formula	system	functional	remark	principal ¹¹B hyperfine coupling constant of smallest magnitude [MHz]	intermediate-magnitude principal value of A(¹¹B) [MHz]	boron-11 HFC principal value (largest in magnitude) [MHz]	core-polarization contribution to the ¹¹B isotropic hyperfine coupling constant [MHz]
h-boron nitride	N(B)–O(N), at the measured lattice, charge 0, spin 1/2, about Cs symmetry, nucleus: B with 1 O at 1.37 Å and 2 N at 1.43 to 1.45 Å, 2.9 Å from the atom with the most spin, mean of 2 alike	HSE06	in a test radical the isotropic part was over 25% off the all-electron value	-0.57	-1.05	1.24	-0.30